Simulation summary

Formula  System  Theory  Largest PM-state long-lived site magnetic moment along one axis calculated with DMFT [μB]
Magnéli phase V4O7  double counting: following, kelvin: 600  r2SCAN+DMFT at 600 K, paramagnetic  1.93